Computed values

Q: What does DFT (PBEsol) give for Sr2VInAl2S8 [P-42m]?
A: The mean atomic volume is 23.8 Å³ per atom.

Q: What does Stillinger-Weber (force field) give for Zn8S6TeSe [Pm]?
A: The mean atomic volume is 21.4 Å³ per atom.

Q: What does PET-MAD-S 1.6 (machine-learned potential) give for Y2Zn6Ge3 [P-62m]?
A: The mean atomic volume is 17.8 Å³ per atom.

Q: What does DFT (PBEsol) give for MoCo2 [P63/mmc]?
A: The mean atomic volume is 11.6 Å³ per atom.

Q: What does DFT (PBEsol) give for Be2Cd2STe3 [Pmm2]?
A: The mean atomic volume is 25.4 Å³ per atom.

Task: estimate the PET-OMat-S (machine-learned potential) result for Sn8Ge4Pb3Si [Pm].
Answer: mean atomic volume 33.4 Å³ per atom

Q: What does DFT (PBEsol) give for La2Cu4AsP2 [C222_1]?
A: The mean atomic volume is 17.6 Å³ per atom.

Task: estimate the MACE-MPA-0 (machine-learned potential) result for Y2NiPdAs2 [Pmc21].
Answer: mean atomic volume 19.4 Å³ per atom